Computed values

Formula & Space group & Method & Static dielectric constant κ \\
\hline
SrMg$_2$FeH$_8$ & P$\bar{3}$m1 & r²SCAN & 12 \\
CuSc$_2$B$_4$O$_{10}$ & P2$_1$/c & r²SCAN and HSE06 & 11 \\
TlNdS$_2$ & R$\bar{3}$m & r²SCAN and r²SCAN+rVV10 & 22 \\
MgCr5S8 & I-4m2 & r²SCAN+U and HSE06 & 11 \\
La$_6$RhO$_{12}$ & R$\bar{3}$ & r²SCAN and HSE06 & 27 \\
PbGe(PO$_4$)$_2$ & C2/c & r²SCAN & 19 \\
Ag$_2$HfF$_6$ & P$\bar{6}$2m & r²SCAN & 9 \\
Ag2Sc2HfS6 & P-31m & r²SCAN & 23 \\
Ca2HfZrO6 & P21/c & r²SCAN & 33 \\
Cu$_2$Ga$_2$SeS$_3$ & C2 & r²SCAN & 10 \\
AgAlP2Se6 & C2 & r²SCAN and r²SCAN+rVV10 & 11 \\
InSiTe$_3$ & P$\bar{3}$1m & r²SCAN and r²SCAN+rVV10 & 17 \\
YIn(BO$_3$)$_2$ & R$\bar{3}$ & r²SCAN & 11 \\
CaN & C2/m & r²SCAN and HSE06 & 12 \\
Sr3P4 & Fdd2 & r²SCAN and r²SCAN+rVV10 & 14 \\
InAsSe$_3$ & Cmc2$_1$ & r²SCAN and r²SCAN+rVV10 & 34 \\
NiMn$_4$O$_8$ & C2/m & r²SCAN+U and HSE06 & 12 \\
Mg$_6$HfS$_8$ & Fm$\bar{3}$m & r²SCAN & 15 \\
Sm4O4Se3 & Amm2 & r²SCAN & 22 \\
Ba$_2$Hf$_3$S$_8$ & C2/m & r²SCAN and r²SCAN+rVV10 & 17 \\
Ba$_3$OS$_2$ & P$\bar{3}$m1 & r²SCAN and r²SCAN+rVV10 & 25 \\
RbB$_3$O$_5$ & P2$_1$2$_1$2$_1$ & r²SCAN & 5 \\
In2(BF4)F & Cm & r²SCAN and r²SCAN+rVV10 & 16 \\
CHKN$_2$ & P2$_1$2$_1$2$_1$ & r²SCAN and r²SCAN+rVV10 & 6 \\